zirconium digermanide (P6₂22, #180) was studied in SevenNet-0 (machine-learned potential), where its lowest optical phonon at the zone centre (negative if imaginary) equals 76.26 cm⁻¹.
VNi5 (P4/mmm) was studied in GGA-PBEsol, where its elastic constant C13 equals 186.0 GPa, its elastic constant C33 equals 324.0 GPa, its elastic constant C44 equals 144.8 GPa, its largest spin moment on one atom equals 0.630 μB, its Poisson's ratio (Hill average) equals 0.315 and its longitudinal speed of sound in a polycrystal equals 6.336 km/s.
Mg₄HgSeTe₄ (Imm2, #44) was studied in PET-OMAD-S (machine-learned potential), where its shear modulus (Hill average) equals 10.16 GPa, its Young's modulus (Hill average) equals 27.86 GPa, its highest zone-centre vibration of the computed cell equals 275.7 cm⁻¹, its Poisson's ratio (Hill average) equals 0.372, its longitudinal speed of sound in a polycrystal equals 3.298 km/s and its transverse speed of sound in a polycrystal equals 1.490 km/s.
RuAgO3 (Pmmm) was studied in GGA-PBEsol, where its formation energy equals -0.71 eV per atom.
Within r2SCAN+D3(BJ), MgLu₃O (Pmmm, #47) is found to have a formation energy of -1.20 eV per atom.
Within v2-sregTM, CdPb₂S₃ (Immm, #71) is found to have a theoretical smallest direct gap of 1.388 eV.
Within HSE, MgYScHfO6 (R3) is found to have a theoretical smallest direct gap of 6.366 eV.
ordered Ga₀.₂Al₀.₈Sb (Cm, #8) was studied in GGA-PBEsol, where its formation energy equals -0.12 eV per atom.